DFT results

Compound, Space group, Case, Theory, Remark, Result
Sc2InAl2N5, Imm2, "(010) surface, 8.8 Å film", HSE, -, calculated band gap 2.7 eV
(101)-oriented tetragonal Mn3Co7 surface, P4/mmm, 9.6 Å film, HSE, not the ground state, largest spin moment on one atom 4.078 μB